r2SCAN molecular dynamics run on H-modified TiN(100) (5.6 H nm⁻² added to the bare surface), recoil ejection of TiH from the surface, one trajectory at a recoil energy of 9.044 eV, collective outward-normal kick to TiH including bridging ligands, 4 Ti-N and 3 H-Ti surface bonds, Ti 2.37 Å below the highest atom, 0.71 nm² cell, 0 K finished: TiH height at 8.8 fs relative to its initial position = 0.510 angstrom, TiH height at 19.3 fs relative to its initial position = 1.06 angstrom, TiH height at 29.8 fs relative to its initial position = 1.55 angstrom, TiH height at 41.78 fs relative to its initial position = 2.02 angstrom, TiH height at 57.89 fs relative to its initial position = 2.53 angstrom, TiH height at 77.25 fs relative to its initial position = 3.09 angstrom